Relaxed structures from a DFT study of the aqueous cleavage of the Al-N bond of AlCl2(H2O)-NH2 (a cluster model of AlN) by HBr; 3 further explicit waters, its parts already together

They can include metastable forms and fragments. Learned potentials proposed many of the starting structures.

The reactants' complex (1 Al, 1 Br, 2 Cl, 11 H, 1 N and 4 O atoms, singlet), relaxed in B3LYP-D4 in a continuum of water:
20
pbc="F F F"
O 0.9 0.091 -1.233
Al 0.85 -0.12 0.725
Cl 2.902 0.878 0.832
Cl 0.523 -0.426 2.967
N 1.696 -1.923 0.519
Br -1.904 -0.662 -2.66
O -0.07 1.579 0.795
O -0.901 -1.025 0.404
O -1.984 2.143 -0.89
H 0.103 -0.073 -1.803
H 1.341 0.885 -1.578
H 2.427 -2.082 1.218
H 1.022 -2.688 0.62
H -2.841 2.266 -0.45
H -0.832 1.781 0.159
H -0.336 1.884 1.677
H -1.597 -0.841 1.056
H -1.333 -0.985 -0.489
H -2.106 1.36 -1.472
H 2.14 -2.042 -0.396

The products' complex (1 Al, 1 Br, 2 Cl, 11 H, 1 N and 4 O atoms, singlet), relaxed in B3LYP-D4 in a continuum of water:
20
pbc="F F F"
O -0.368 1.418 1.259
Al 1.076 2.228 0.671
Cl 2.398 2.758 2.306
Cl 2.071 0.836 -0.656
N -0.408 -1.224 -2.098
Br 0.508 4.168 -0.513
O -0.112 -1.173 2.104
O 0.678 -2.718 0.006
O -2.028 0.629 -0.77
H -0.901 1.885 1.919
H -0.181 -0.225 1.825
H -0.971 -1.825 -2.708
H 0.316 -0.766 -2.661
H -1.023 -0.495 -1.654
H 0.45 -2.164 0.797
H 0.503 -1.17 2.853
H 1.647 -2.73 -0.022
H 0.041 -1.803 -1.345
H -2.239 1.422 -1.286
H -1.456 0.951 -0.028

An intermediate (1 Al, 1 Br, 2 Cl, 11 H, 1 N and 4 O atoms, singlet), relaxed in B3LYP-D4 in a continuum of water:
20
pbc="F F F"
O -0.333 -1.712 0.66
Al -1.066 0.071 0.824
Cl -1.666 0.105 -1.382
Cl -3.026 -0.764 1.652
N -1.722 1.94 1.135
Br 0.059 0.145 3.206
O 1.744 0.311 -2.112
O 0.671 0.847 0.283
O 1.495 -2.247 -1.111
H 0.38 -1.914 -0.036
H -0.019 -2.082 1.502
H -1.92 2.119 2.124
H -1.045 2.647 0.836
H 1.376 0.758 0.946
H 2.609 0.703 -2.314
H 1.644 -1.402 -1.595
H 1.164 0.56 -2.849
H 1.068 0.665 -0.614
H 1.176 -2.875 -1.777
H -2.589 2.126 0.623
